Calculated properties

r²SCAN gives HfPtSe3Te (space group No. 1) a calculated band gap of 0.00 eV. LDA predicts that Nb2Si25C27 (space group No. 160) (far configuration) (remark: doubtful: the moment doesn't fit the electron count, so bands are partly filled on this k-mesh) has a total spin moment ms of the cell of 0.518 μB and a largest atomic spin magnetic moment of 0.122 μB. PBEsol predicts that the (100) face of Pd5In2Ge (space group No. 55) (14.0 Å thick film) has a calculated band gap of 0.00 eV. r²SCAN gives Sc2RuPd (space group No. 123) a density of states within about 0.2 eV of the Fermi energy of 0.275 states/eV per atom and a ⟨vF⟩ of 5.478 10⁵ m/s. r2SCAN+rVV10 gives an Au substitutional on Si (Au_Si) (site 3 of 3) in Mg9Si5 (space group No. 176) (substitution level 1/10) (remark: doubtful: it includes the strain energy of another functional's geometry) a substitutional energy of -0.47 eV. CAM-B3LYP predicts that NaRa2O6At (space group No. 225) (remark: doubtful) has a calculated largest gap near EF of 5.519 eV. HSE06 gives the (010) face of Mg2Zn2S3Te (space group No. 8) (4.0 Å thick film) an electron affinity χ of 2.80 eV. HISS gives the (11-20) face of PdNiAuIn2 (space group No. 156) (4.3 Å thick film) (remark: doubtful: it includes the strain energy of another functional's geometry) a specific surface energy of 1.08 J/m^2. optB88-vdW predicts that GeSi4 (space group I41/a) has a calculated largest gap near EF of 0.658 eV and a calculated gap between the highest occupied and lowest unoccupied levels of 0.658 eV. In the lab, Si0.8Ge0.2 (alloy, amorphous) shows an optical gap of 1.62 eV (film, hydrogenated (a-Si1-xGex:H), glow discharge). r2SCAN+D3(BJ) predicts that the (001) face of Ti3Nb2 (space group No. 139) (7.3 Å thick film) has an electron work function of 3.32 eV. LDA gives RbNbI4Cl2 (space group P-1) a hole eff. mass (directional harmonic avg.) of 0.361 m_e. r²SCAN gives MnNi4Ge (space group No. 12) a unit-cell edge length a of 8.036 Å, a b of 3.474 Å, a unit-cell parameter c of 5.142 Å, a density of 8.814 g/cc, a mean nearest-neighbour distance of 2.496 Å and a β angle of the conventional unit cell of 108.0 degrees. LDA gives a P substitutional on C (P_C) in Al4CN2O (space group No. 121) (substitution level 1/5) (remark: doubtful) a total spin moment ms of the cell of 0.001 μB and a largest atomic spin magnetic moment of 0.000 μB. PET-MAD-S 1.6 (machine-learned potential) predicts that a neutral missing Ga atom (v_Ga) in Sc8AgGa2 (space group No. 12) (33-atom cell, chemical potentials of the pure elements) has a defect formation energy of 1.96 eV. HSE06 gives a neutral Mg-on-Zn antisite (site 1 of 3) in Mg3CdZn3O7 (space group R3m) (42-atom cell, from the pure elements) (remark: doubtful: it includes the strain energy of another functional's geometry) a defect formation energy of -2.30 eV. PBEsol gives an In substitutional on Sn (In_Sn) (site 4 of 4) in Pb2Sn4S3Se3 (space group No. 156) (substitution level 1/12) a calculated gap between the highest occupied and lowest unoccupied levels of 0.000 eV. optB88-vdW gives a Sc substitutional on Nb (Sc_Nb) (14-fold site) in Nb4W2Mo3 (space group No. 164) (substitution level 1/16) (remark: doubtful: it includes the strain energy of another functional's geometry) a substitutional energy of 0.80 eV. PBEsol predicts that an Ir substitutional on Cd (Ir_Cd) in wurtzite cadmium(II) telluride (substitution level 1/18) (remark: doubtful: the moment doesn't fit the electron count, so bands are partly filled on this k-mesh) has a total spin moment ms of the cell of 1.5 μB and a largest atomic spin magnetic moment of 0.618 μB. optB88-vdW predicts that In substituting for Cu (site 1 of 2) in Cu2ZnGeTe4 (space group I-4) (1 in 10) (remark: doubtful: it includes the strain energy of another functional's geometry) has a substitutional energy of 0.03 eV. HSE06 gives CoNi3 (space group No. 166) a net magnetic moment μ of 1.10 μB/atom. In experiments on Co0.25Ni0.75 (alloy, Fm-3m), the saturation moment per atom is 0.89 μB. PBEsol gives the (100) surface of BaCoGe (space group P4/nmm) (14.0 Å film) a specific surface energy of 0.83 J/m^2. PBEsol predicts that a Br substitutional on S (Br_S) (site 3 of 4) in ZrVS4 (space group No. 7) (substitution level 1/16) has a unit-cell edge length a of 5.962 Å, a b of 6.073 Å, a unit-cell parameter c of 6.272 Å, a ⟨d⟩ from the doped site to its 4 NNs of 2.709 Å and a relative change in mean atomic volume of 2.260 %. PET-MAD-S 1.6 (machine-learned potential) gives HfTi4W (space group No. 65) a formation enthalpy of 0.05 eV/atom. PBEsol predicts that a neutral Zr vacancy (site 1 of 2) in Zr2Sn (space group Pnma) (24-atom cell, Zr-rich) has a defect formation energy of 2.43 eV. MS-PBEl gives a Zn substitutional on Ni (Zn_Ni) in cubic strontium nickelate (substitution level 1/8) (remark: doubtful) a density of states within about 0.4 eV of the Fermi energy of 0.760 states/eV per atom, a DOS spin polarization near EF of -32.91 %, a total spin moment ms of the cell of 5.752 μB and a largest atomic spin magnetic moment of 0.506 μB. HSE06 predicts that V2CoOs (space group No. 123) (remark: doubtful: it includes the strain energy of another functional's geometry) has an excess enthalpy over a mechanical mixture of Pm-3m VCo and Pm-3m VOs of -86.55 meV per atom. r²SCAN gives ordered LuSe0.25S0.75 (space group No. 221) a formation enthalpy of -2.00 eV/atom. PBEsol predicts that a neutral Pt-on-Ag antisite defect (Pt_Ag) (next to 8 Ag and 4 Pt) in Pt7Ag5 (space group No. 10) (24-atom supercell) has a density of states within about 0.4 eV of the Fermi energy of 0.932 states/eV per atom. HSE06 gives Sc substituting for Cu (site 1 of 2) in Cu3PS4 (space group Pmn21) (1 in 12) a calculated largest gap near EF of 1.684 eV and a calculated gap between the highest occupied and lowest unoccupied levels of 1.684 eV. HISS gives a film with its surfaces parallel to the (001) planes of RhSb (roughly 10 Å in thickness, outermost Sb sites occupied by As) a calculated band gap of 0.00 eV. r²SCAN gives the (100) face of dizirconium silicide (space group No. 139) (9.7 Å thick film) a mean nearest-neighbour distance of 2.773 Å, a distance between the top and bottom atomic planes of the slab of 8.466 Å and a shortest nearest-neighbor distance of 2.692 Å. PBEsol predicts that a neutral missing O atom (v_O) (next to 2 Nb) in barium manganese niobate (space group No. 164) (30-atom cell, chemical potentials of the pure elements) has a defect formation energy of 5.83 eV.